Crystal & Space group & Theory & Result \\
\hline
monoclinic C12H15Cl3NO5P & P2_1 & r²SCAN+rVV10 & 2p-projected electron count per C site in the occupied bands 2.7; mean energy of the filled carbon 2p states measured from the valence band edge -4.74 eV; 1s-projected electron count per H site in the occupied bands 0.7; mean energy of the filled hydrogen 1s states measured from the valence band edge -4.90 eV; 3p-projected electron count per P site in the occupied bands 1.2; mean energy of the filled phosphorus 3p states measured from the valence band edge -5.70 eV \\
tetragonal BaCoNiAs2 & I-4m2 & r²SCAN + SOC & Co orbital moment for magnetization along [1 −1 0] 0.074 μB; Co orbital moment for magnetization along [110] 0.074 μB \\